{"formula": "TiAg3NaS4", "sg": "P-43m", "xc": "PET-MAD-S 1.6 (machine-learned potential)", "ΔEf [eV atom⁻¹]": -0.84}
{"formula": "WMoTi4C4", "sg": "Pm", "case": "-0.75% (001) biaxial strain", "xc": "PBEsol", "volume per atom [Å³/atom]": 11.3}
{"formula": "InMnCo2", "sg": "Fm-3m", "xc": "HSE06", "remark": "doubtful", "G_Hill [GPa]": 58.44, "isotropic Young's modulus in the Voigt–Reuss–Hill (VRH) scheme [GPa]": 143.5, "elastic stiffness coefficient c11 [GPa]": 128.9, "elastic stiffness coefficient c12 [GPa]": 67.46, "elastic stiffness coefficient c44 [GPa]": 89.78, "νH": 0.228}
{"formula": "PdK2Se2", "sg": "Immm", "xc": "HSE06", "calculated Eg [eV]": 1.69}
{"formula": "Al4GaN5", "sg": "I-4", "xc": "TPSSh", "calculated Eg [eV]": 4.14}
{"formula": "Al2NP", "sg": "P3m1", "xc": "HSEsol", "calculated Eg [eV]": 0.26}
{"formula": "Al3InP3Sb", "sg": "Amm2", "xc": "r2SCAN", "volume per atom [Å³/atom]": 23.8}
{"formula": "LaBaSi2Ge2", "sg": "P-3m1", "xc": "r2SCAN", "phonon-limited basal-plane resistivity at 300 K [micro-ohm cm]": 46.29, "phonon resistivity ρph parallel to c at T = 300 K [micro-ohm cm]": 163.7, "dimensionless electron–phonon coupling λel-ph": 1.089, "electron MFP at 300 K [nm]": 3.098}
{"formula": "ZnHf4C2S", "sg": "P-6m2", "xc": "MACE-MPA-0 (machine-learned potential)", "volume per atom [Å³/atom]": 15.8}
{"formula": "BaSF6", "sg": "C2", "xc": "LMBJ", "calculated Eg [eV]": 6.20}
{"formula": "RhY2", "sg": "R-3m", "case": "using the La2Rh cell parameters", "xc": "r2SCAN", "remark": "doubtful: it relaxed to a cell whose proportions differ from the given one's by over 8%", "average DOS within approximately ±0.2 eV of the Fermi level [states/eV per atom]": 0.863, "Fermi velocity averaged over the Fermi surface [10⁵ m/s]": 3.603}
{"formula": "AlGa2Ti", "sg": "I4/mmm", "xc": "HSE06", "elastic stiffness coefficient c13 [GPa]": 51.77, "elastic stiffness coefficient c33 [GPa]": 216.6, "elastic stiffness coefficient c44 [GPa]": 88.10, "νH": 0.191, "longitudinal wave speed cL in a polycrystal [km/s]": 6.328, "polycrystalline transverse sound velocity [km/s]": 3.913}
{"formula": "Ta2Nb2CN", "sg": "P3m1", "xc": "PET-OMat-S (machine-learned potential)", "volume per atom [Å³/atom]": 13.9}
{"formula": "Si2GeC", "sg": "Cm", "xc": "mBEEF", "volume per atom [Å³/atom]": 14.7}
{"formula": "ZnMgSSe", "sg": "Pmm2", "case": "-1% (001) biaxial strain", "xc": "LAK", "volume per atom [Å³/atom]": 23.1}
{"formula": "Ni2ZrMg", "sg": "Fm-3m", "case": "+1.5% shear, axes [001] and [110]", "xc": "PBEsol", "frequency of the lowest Γ-point optical mode (negative values denote imaginary frequencies) [cm-1]": 113.7}
{"formula": "Bi2SrBaO2Se3", "sg": "Cm", "xc": "PBEsol", "frequency of the lowest Γ-point optical mode (negative values denote imaginary frequencies) [cm-1]": 49.72}
{"formula": "CdY4La", "sg": "P4/mmm", "xc": "PBEsol", "crystal density [g/cm^3]": 5.648, "average nearest-neighbor distance [Å]": 3.373, "unit-cell edge length a [Å]": 3.593, "lattice parameter c [Å]": 13.82, "average distance from the Cd site to its 8 nearest neighbors [Å]": 3.196}
{"formula": "Sr3P2", "sg": "C2/m", "xc": "HSE06", "calculated Eg [eV]": 2.17}
{"formula": "Sr2SeS2", "sg": "C2/m", "xc": "r2SCAN+D4", "electron effective mass m* [m0]": 0.36}
{"formula": "ZnGePAs", "sg": "R3m", "case": "pressure: 4 GPa", "xc": "optB86b-vdW", "volume per atom [Å³/atom]": 20.6}
{"formula": "Al9CuRu2", "sg": "P-3m1", "xc": "PBEsol", "compression modulus [GPa]": 138}
{"formula": "Zn3Au4Ti", "sg": "P4/mmm", "xc": "r2SCAN", "ΔEf [eV atom⁻¹]": -0.28}
{"formula": "V2ZrHfGe2", "sg": "I4mm", "xc": "PBEsol", "ΔEf [eV atom⁻¹]": -0.70}
{"formula": "Al2CoY", "sg": "Cmcm", "case": "under uniaxial strain of +0.5% in the [100] direction", "xc": "r2SCAN", "volume per atom [Å³/atom]": 17.7}
{"formula": "CuCaTeF", "sg": "P4/nmm", "case": "-0.75% (001) biaxial strain", "xc": "SevenNet-0 (machine-learned potential)", "strain-induced change in total energy [meV atom⁻¹]": 0.571, "average of the two in-plane principal stresses (tension taken as positive) [GPa]": -0.643}
{"formula": "Bi2Sb4O8S", "sg": "P-1", "xc": "HSE06", "frequency of the lowest Γ-point optical mode (negative values denote imaginary frequencies) [cm-1]": 13.34}
{"formula": "Ag2ZnSiS2Se2", "sg": "C2", "xc": "MACE-MPA-0 (machine-learned potential)", "compression modulus [GPa]": 51}
{"formula": "PdGe", "sg": "P213", "case": "at 5 GPa", "xc": "r2SCAN", "frequency of the lowest Γ-point optical mode (negative values denote imaginary frequencies) [cm-1]": 64.62}
{"formula": "CdPb4S3Se2", "sg": "I4mm", "case": "+1.5% (110) biaxial strain", "xc": "PBEsol", "strain-induced change in total energy [meV atom⁻¹]": 4.971, "average of the two in-plane principal stresses (tension taken as positive) [GPa]": 1.962}
{"formula": "HfLiRbF6", "sg": "P312", "xc": "PBEsol", "remark": "doubtful: two programs disagree under PBEsol", "ΔEf [eV atom⁻¹]": -3.43}
{"formula": "Ni5Nb", "sg": "F-43m", "case": "pressure: 4 GPa", "xc": "HSE06", "remark": "without LO-TO splitting", "highest Γ-point phonon frequency [cm-1]": 465}